Simulation summary

Calculations on Ba2Sr3Si7 in P-62m with r2SCAN yield a number of 5p electrons per barium atom in filled states of 6.0, a centroid of the occupied Ba 5p PDOS (E$_F$ = 0) of -13.82 eV, a number of 3p electrons per silicon atom in filled states of 3.4 and a centroid of the occupied Si 3p PDOS (E$_F$ = 0) of -2.81 eV.
Calculations on NaCe3Se4 in Pm-3m with r²SCAN+rVV10 yield a number of 5d electrons per cerium atom in filled states of 2.0, a number of 4f electrons per cerium atom in filled states of 1.2, a centroid of the occupied Ce 4f PDOS (E$_F$ = 0) of -0.69 eV, a number of 4p electrons per selenium atom in filled states of 4.6 and a centroid of the occupied Se 4p PDOS (E$_F$ = 0) of -3.94 eV.
With r2SCAN, we obtain for YPt3Ga2 in P63/mmc a number of 4d electrons per yttrium atom in filled states of 2.0, a centroid of the occupied Y 4d PDOS (E$_F$ = 0) of -3.22 eV, a number of 5d electrons per platinum atom in filled states of 9.0, a centroid of the occupied Pt 5d PDOS (E$_F$ = 0) of -3.81 eV, a number of 4s electrons per gallium atom in filled states of 1.1 and a centroid of the occupied Ga 4s PDOS (E$_F$ = 0) of -7.50 eV.
With r²SCAN+U, we obtain for Mg14FeVO16 in Pmmm a number of 3d electrons per iron atom in filled states of 6.2, a normalized first moment of the occupied Fe 3d projected density of states about the VBM of -4.10 eV, a number of 3d electrons per vanadium atom in filled states of 3.6, a normalized first moment of the occupied V 3d projected density of states about the VBM of -1.10 eV, a number of 2p electrons per oxygen atom in filled states of 5.5 and a normalized first moment of the occupied O 2p projected density of states about the VBM of -4.86 eV.
Calculations on Li$_3$GaSiO$_5$ in No. 33 with r2SCAN yield a number of 2p electrons per oxygen atom in filled states of 5.2 and a normalized first moment of the occupied O 2p projected density of states about the VBM of -2.13 eV.
Calculations on Sr$_3$B$_2$N$_4$ in No. 19 with r2SCAN yield a number of 2p electrons per boron atom in filled states of 1.5, a normalized first moment of the occupied B 2p projected density of states about the VBM of -2.70 eV, a number of 2p electrons per nitrogen atom in filled states of 4.4 and a normalized first moment of the occupied N 2p projected density of states about the VBM of -1.86 eV.
With r2SCAN, we obtain for Sr$_3$Cu$_2$Si$_3$ in No. 63 a number of 3d electrons per copper atom in filled states of 9.8, a centroid of the occupied Cu 3d PDOS (E$_F$ = 0) of -3.06 eV, a number of 3p electrons per silicon atom in filled states of 3.7 and a centroid of the occupied Si 3p PDOS (E$_F$ = 0) of -1.94 eV.
Calculations on Nb$_2$CoGa$_3$ in No. 194 with r2SCAN yield a number of 4d electrons per niobium atom in filled states of 4.3, a centroid of the occupied Nb 4d PDOS (E$_F$ = 0) of -2.13 eV, a number of 3d electrons per cobalt atom in filled states of 7.8, a centroid of the occupied Co 3d PDOS (E$_F$ = 0) of -2.10 eV, a number of 4s electrons per gallium atom in filled states of 0.9 and a centroid of the occupied Ga 4s PDOS (E$_F$ = 0) of -7.72 eV.
With r2SCAN, we obtain for Ca4Ag3Zn in Pmm2 a number of 4d electrons per silver atom in filled states of 9.9, a centroid of the occupied Ag 4d PDOS (E$_F$ = 0) of -5.15 eV, a number of 3d electrons per zinc atom in filled states of 10 and a centroid of the occupied Zn 3d PDOS (E$_F$ = 0) of -7.41 eV.
Calculations on LaRhHg in No. 63 with r2SCAN yield a number of 5d electrons per mercury atom in filled states of 9.9 and a centroid of the occupied Hg 5d PDOS (E$_F$ = 0) of -7.55 eV.
With r2SCAN, we obtain for Ag$_2$Au$_8$Ge in No. 123 a number of 4d electrons per silver atom in filled states of 9.9, a centroid of the occupied Ag 4d PDOS (E$_F$ = 0) of -4.62 eV, a number of 5d electrons per gold atom in filled states of 9.7, a centroid of the occupied Au 5d PDOS (E$_F$ = 0) of -4.42 eV, a number of 4s electrons per germanium atom in filled states of 1.6 and a centroid of the occupied Ge 4s PDOS (E$_F$ = 0) of -9.03 eV.
Calculations on tetragonal Ge₆Mn₄Y in I4̄2m with r2SCAN yield a number of 4d electrons per yttrium atom in filled states of 2.1, a centroid of the occupied Y 4d PDOS (E$_F$ = 0) of -2.96 eV, a number of 3d electrons per manganese atom in filled states of 5.9, a centroid of the occupied Mn 3d PDOS (E$_F$ = 0) of -2.35 eV, a number of 4s electrons per germanium atom in filled states of 1.5 and a centroid of the occupied Ge 4s PDOS (E$_F$ = 0) of -8.78 eV.
With r2SCAN, we obtain for Nb$_3$NiAl$_2$N in No. 227 a number of 2p electrons per nitrogen atom in filled states of 4.0 and a centroid of the occupied N 2p PDOS (E$_F$ = 0) of -5.95 eV.
With r2SCAN, we obtain for Zr$_5$Si$_3$ in No. 140 a number of 4d electrons per zirconium atom in filled states of 3.1, a centroid of the occupied Zr 4d PDOS (E$_F$ = 0) of -1.75 eV, a number of 3p electrons per silicon atom in filled states of 3.0 and a centroid of the occupied Si 3p PDOS (E$_F$ = 0) of -2.77 eV.
Calculations on NpS2Cl2 in C2/m with r²SCAN+rVV10 yield a number of 6d electrons per neptunium atom in filled states of 2.2, a number of 5f electrons per neptunium atom in filled states of 3.9, a normalized first moment of the occupied Np 5f projected density of states about the VBM of -0.72 eV, a number of 3p electrons per sulfur atom in filled states of 4.1, a normalized first moment of the occupied S 3p projected density of states about the VBM of -2.81 eV and a number of 3p electrons per chlorine atom in filled states of 5.3.
Calculations on LaNiC in No. 2 with r2SCAN yield a number of 2p electrons per carbon atom in filled states of 3.1 and a centroid of the occupied C 2p PDOS (E$_F$ = 0) of -5.22 eV.
With r2SCAN, we obtain for CdGeO3 perovskite in Pnma a number of 2p electrons per oxygen atom in filled states of 5.1 and a normalized first moment of the occupied O 2p projected density of states about the VBM of -2.69 eV.
With r2SCAN, we obtain for ScCoPdGa in No. 216 a number of 4s electrons per gallium atom in filled states of 1.2, a centroid of the occupied Ga 4s PDOS (E$_F$ = 0) of -7.05 eV, a number of 4p electrons per gallium atom in filled states of 2.7 and a centroid of the occupied Ga 4p PDOS (E$_F$ = 0) of -3.06 eV.
With r2SCAN, we obtain for La$_2$Ag$_3$ZnIn$_4$ in No. 115 a number of 3d electrons per zinc atom in filled states of 10, a centroid of the occupied Zn 3d PDOS (E$_F$ = 0) of -7.38 eV, a number of 5s electrons per indium atom in filled states of 1.3, a centroid of the occupied In 5s PDOS (E$_F$ = 0) of -5.68 eV, a number of 5p electrons per indium atom in filled states of 2.5 and a centroid of the occupied In 5p PDOS (E$_F$ = 0) of -2.29 eV.
With r²SCAN+rVV10, we obtain for Cd$_2$SeS in No. 115 a number of 4d electrons per cadmium atom in filled states of 10, a normalized first moment of the occupied Cd 4d projected density of states about the VBM of -7.75 eV, a number of 4p electrons per selenium atom in filled states of 5.2, a normalized first moment of the occupied Se 4p projected density of states about the VBM of -1.87 eV, a number of 3p electrons per sulfur atom in filled states of 5.2 and a normalized first moment of the occupied S 3p projected density of states about the VBM of -2.22 eV.
With r²SCAN+rVV10, we obtain for CuP$_4$Se$_3$I in No. 64 a number of 3d electrons per copper atom in filled states of 9.7, a normalized first moment of the occupied Cu 3d projected density of states about the VBM of -2.16 eV, a number of 3p electrons per phosphorus atom in filled states of 3.2, a number of 4p electrons per selenium atom in filled states of 4.2, a number of 5p electrons per iodine atom in filled states of 5.5 and a normalized first moment of the occupied I 5p projected density of states about the VBM of -2.13 eV.
With r2SCAN, we obtain for LaRu$_2$In$_2$B in No. 123 a number of 5s electrons per indium atom in filled states of 1.0, a centroid of the occupied In 5s PDOS (E$_F$ = 0) of -6.16 eV, a number of 5p electrons per indium atom in filled states of 2.0, a centroid of the occupied In 5p PDOS (E$_F$ = 0) of -2.69 eV, a number of 2p electrons per boron atom in filled states of 2.2 and a centroid of the occupied B 2p PDOS (E$_F$ = 0) of -3.30 eV.
With r2SCAN, we obtain for PuRuSi in No. 62 a number of 3p electrons per silicon atom in filled states of 2.4 and a centroid of the occupied Si 3p PDOS (E$_F$ = 0) of -3.43 eV.
Calculations on TiBi in No. 194 with r2SCAN yield a number of 3d electrons per titanium atom in filled states of 2.9, a centroid of the occupied Ti 3d PDOS (E$_F$ = 0) of -1.63 eV, a number of 6s electrons per bismuth atom in filled states of 1.7, a centroid of the occupied Bi 6s PDOS (E$_F$ = 0) of -11.31 eV, a number of 6p electrons per bismuth atom in filled states of 3.8 and a centroid of the occupied Bi 6p PDOS (E$_F$ = 0) of -2.93 eV.
With r2SCAN, we obtain for InGaSn$_6$ in No. 123 a number of 4p electrons per gallium atom in filled states of 1.7, a centroid of the occupied Ga 4p PDOS (E$_F$ = 0) of -3.96 eV, a number of 5s electrons per tin atom in filled states of 1.6, a centroid of the occupied Sn 5s PDOS (E$_F$ = 0) of -6.50 eV, a number of 5p electrons per tin atom in filled states of 2.3 and a centroid of the occupied Sn 5p PDOS (E$_F$ = 0) of -3.33 eV.
With r2SCAN, we obtain for EuYbSi$_4$N$_7$ in No. 186 a number of 4f electrons per ytterbium atom in filled states of 13.2, a centroid of the occupied Yb 4f PDOS (E$_F$ = 0) of -1.70 eV, a number of 3p electrons per silicon atom in filled states of 1.1, a centroid of the occupied Si 3p PDOS (E$_F$ = 0) of -6.47 eV, a number of 2p electrons per nitrogen atom in filled states of 4.4 and a centroid of the occupied N 2p PDOS (E$_F$ = 0) of -4.83 eV.
With r2SCAN, we obtain for monoclinic Na₂S₆Tm₂U in C2/m a number of 5d electrons per thulium atom in filled states of 1.8, a number of 6d electrons per uranium atom in filled states of 2.3, a number of 5f electrons per uranium atom in filled states of 2.9, a normalized first moment of the occupied U 5f projected density of states about the VBM of -0.70 eV, a number of 3p electrons per sulfur atom in filled states of 4.7 and a normalized first moment of the occupied S 3p projected density of states about the VBM of -2.74 eV.
With r²SCAN+rVV10, we obtain for FrCeSe2 in R-3m a number of 5d electrons per cerium atom in filled states of 1.7, a number of 4f electrons per cerium atom in filled states of 1.2, a normalized first moment of the occupied Ce 4f projected density of states about the VBM of -0.23 eV, a number of 4p electrons per selenium atom in filled states of 4.8 and a normalized first moment of the occupied Se 4p projected density of states about the VBM of -2.55 eV.
With r²SCAN+U, we obtain for manganese titanate in No. 63 a number of 3d electrons per manganese atom in filled states of 5.2, a normalized first moment of the occupied Mn 3d projected density of states about the VBM of -2.55 eV, a number of 3d electrons per titanium atom in filled states of 2.0, a normalized first moment of the occupied Ti 3d projected density of states about the VBM of -4.24 eV, a number of 2p electrons per oxygen atom in filled states of 5.0 and a normalized first moment of the occupied O 2p projected density of states about the VBM of -3.81 eV.
With r2SCAN, we obtain for CsCaCuF$_6$ in No. 74 a number of 5p electrons per cesium atom in filled states of 6.0, a normalized first moment of the occupied Cs 5p projected density of states about the VBM of -4.55 eV, a number of 3d electrons per copper atom in filled states of 8.7, a normalized first moment of the occupied Cu 3d projected density of states about the VBM of -3.27 eV, a number of 2p electrons per fluorine atom in filled states of 5.7 and a normalized first moment of the occupied F 2p projected density of states about the VBM of -1.76 eV.
With r2SCAN, we obtain for HfTi$_2$C$_3$ in No. 71 a number of 5d electrons per hafnium atom in filled states of 2.9, a number of 3d electrons per titanium atom in filled states of 2.7, a number of 2p electrons per carbon atom in filled states of 3.3 and a centroid of the occupied C 2p PDOS (E$_F$ = 0) of -2.96 eV.
With r2SCAN, we obtain for LaAl3Ge3 in R-3 a number of 4s electrons per germanium atom in filled states of 1.3, a centroid of the occupied Ge 4s PDOS (E$_F$ = 0) of -8.56 eV, a number of 4p electrons per germanium atom in filled states of 3.1 and a centroid of the occupied Ge 4p PDOS (E$_F$ = 0) of -2.72 eV.